## wurtzite aluminium nitride, Ca–Sc defect pair (Ca_Al–Sc_Al), charge +1, spin 1, about Cs symmetry, nucleus: N with 4 Al at 1.85 to 1.90 Å, 2.8 Å from the atom with the most spin, mean of 2 alike
r2SCAN on HSE06 geometries results
remark: in a test radical the isotropic part was over 25% off the all-electron value
¹⁴N Fermi contact hyperfine constant: 2.19 MHz
nitrogen-14 anisotropic hyperfine parameter (A∥ − a)/2: 1.80 MHz